Computed values

At the DFT (r2SCAN) level, ZrC(211) [Fm3̄m, no. 225] (15.4 Å slab, relaxed in the 1×1 cell, a cut that shares one atomic plane's atoms between the two sides, with C outermost on one side and Zr on the other, on the side cut with C outermost, for the Zr atom 0.75 Å below the outermost atom) (remark: may depend on the slab's thickness; a molecule has left the face, so the crystal has begun to decompose; r2SCAN probably overstates the clean faces' magnetism) shows an atomic displacement along the outward surface normal from the bulk-truncated position of -0.17 angstrom, a lateral displacement relative to the bulk-terminated position of 0.11 angstrom, a net Bader charge of 1.78 e, a closest Zr-C contact of 2.191 angstrom and an on-site magnetic moment m of 0.01 Bohr magnetons.